Simulation summary

Formula, Space group, Case, observed, Method, Result
BiScKCsS4, "P2/m, #10", -, -, r2SCAN, static dielectric constant 21.1
KNaLiAs, R3m, -, -, r2SCAN, cell volume per atom 28.1 Å³ per atom
MgSeO4, "I-4, #82", -, MgSeO4 (phase not stated): formation enthalpy -968.51 kJ/mol (298 K), r2SCAN, formation energy from the elements -1.49 eV atom⁻¹
rock-salt MgSe, Fm-3m, -2% biaxial strain in the (001) plane, -, PET-OMAD-S (machine-learned potential), cell volume per atom 19.6 Å³ per atom